r2SCAN meta-GGA predicts that LaYSc2 in Cmmm has a volume of 29.5 Å³/atom. r2SCAN meta-GGA gives intermetallic Sr2MgAg4In3 in P-4m2, tetragonal a volume of 25.3 Å³/atom.